monoclinic yttrium cobalt vanadium nitride (Y$_2$CoVN$_4$) (C2/m) was studied in r²SCAN, where its E$_f$ equals -1.31 eV atom⁻¹.

Within r2SCAN+rVV10, Zn2ZrTiTe6 (Pm) is found to have an E$_f$ of -0.75 eV atom⁻¹.

Within r2SCAN+rVV10, monoclinic copper gold titanium selenide (CuAu$_2$TiSe$_4$) (P2/m) is found to have an E$_f$ of -0.51 eV atom⁻¹.

Within r²SCAN, La2PdIrO6 (Ima2) is found to have an E$_f$ of -2.19 eV atom⁻¹.

tetragonal lead bismuth oxybromide (I4mm) was studied in r2SCAN+rVV10, where its E$_f$ equals -1.37 eV atom⁻¹.

hexagonal zinc platinum oxide (ZnPtO$_2$) (P$\bar{6}$m2) was studied in r²SCAN, where its E$_f$ equals -0.85 eV atom⁻¹.

Within r²SCAN, tetragonal intermetallic Mn$_4$Rh$_3$Pt (I4/mmm) is found to have an E$_f$ of -0.50 eV atom⁻¹.

hexagonal intermetallic Nb$_2$Mn$_3$Ga (P6$_3$/mmc) was studied in r²SCAN, where its E$_f$ equals -0.19 eV atom⁻¹.

orthorhombic intermetallic SrTa$_3$Au (Pmma) was studied in r²SCAN, where its E$_f$ equals -0.24 eV atom⁻¹.

monoclinic zirconium vanadium oxide (ZrV$_2$O$_6$) (P2$_1$/c) was studied in r2SCAN+U, where its E$_f$ equals -2.92 eV atom⁻¹.

Within r2SCAN+rVV10, hexagonal BaBe$_2$BO$_3$F$_3$ (P6$_3$) is found to have an E$_f$ of -3.41 eV atom⁻¹.

Within r²SCAN, HoD3-type terbium trihydride is found to have an E$_f$ of -0.72 eV atom⁻¹.

Within r²SCAN, orthorhombic titanium gallium silicide (TiGa$_3$Si$_2$) (Imm2) is found to have an E$_f$ of -0.24 eV atom⁻¹.

Within r2SCAN+rVV10, trigonal bismuth platinum titanium oxide (BiPtTiO$_6$) (P312) is found to have an E$_f$ of -1.70 eV atom⁻¹.

Within r²SCAN, Ti2Ru2Si (P63/mmc) is found to have an E$_f$ of -0.83 eV atom⁻¹.

Zn2ScAlS5 (P3m1, trigonal) was studied in optB86b-vdW, where its E$_f$ equals -1.20 eV atom⁻¹.